Calculated properties

* BaSbO3 in Fm-3m: r2SCANh formation energy -2.2 eV/atom
* LiNi5CoO8 in Immm, transition: Néel: HSE06 fit to orders mean-field Néel temperature by the fit to orders in HSE06 419 K, Curie-Weiss temperature by the fit to orders in HSE06 -435 K, magnon bandwidth by the fit to orders in HSE06 113 meV, magnon speed by the fit to orders in HSE06 40.9 km/s
* BiAsS3 in P21/c: r2SCAN+rVV10 formation energy -0.3 eV/atom
* ScIn3O3 in P-3m1: r²SCAN volume 17 Å³/atom